First-principles data

(11$\bar{2}$0) CuPt-ordered Ga$_{2}$PAs surface, d$_{slab}$ = 11.8 Å by HSE06@PBE → E$_{vac}$ − E$_{CBM}$ 3.8 eV